Calculated properties

Q: What does WC give for In<sub>4</sub>Lu<sub>3</sub>Sc [No. 139] (remark: doubtful: it includes the strain energy of another functional's geometry)?
A: The mixing enthalpy with respect to P4/mmm ScIn and P4/mmm LuIn is 5.984 meV atom⁻¹.